Compound & Symmetry & Method & VRH shear modulus G [GPa] & Young's modulus (Voigt–Reuss–Hill average) [GPa] & Polycrystalline Poisson's ratio ν (Hill average) & v$_L$ (polycrystal) [km s⁻¹] & Polycrystalline shear wave velocity [km s⁻¹] & Debye temperature (elastic) [K] \\
\hline
MgSn5Te6 & C2/m & PET-OMAD-S (machine-learned potential) & 21.98 & 55.44 & 0.261 & 3.274 & 1.862 & 197.9 \\